Crystal & Functional & Remark & Result \\
\hline
niobium adatom on aluminum (100) & transition-state theory on RPBE & the same calculation in r2SCAN+rVV10 missed its lab check on barriers; the adatom is metastable, as it's lower once it enters or rearranges the surface; functionals disagree on its spin; the prefactor is assumed, and may be tenfold off; only a scale, as the barrier is under 3 kT & exchange frequency per pathway with a surface atom at 400 °C 1.2e+12 s⁻¹ \\
niobium adatom on copper (100) & transition-state theory on r2SCAN+rVV10 & this method missed its lab check on barriers; the prefactor is assumed, and may be tenfold off & exchange frequency per pathway with a surface atom at 25 °C 0.19 s⁻¹; exchange frequency per pathway with a surface atom at 100 °C 87 s⁻¹; exchange frequency per pathway with a surface atom at 250 °C 91000 s⁻¹; exchange frequency per pathway with a surface atom at 400 °C 4.3e+06 s⁻¹ \\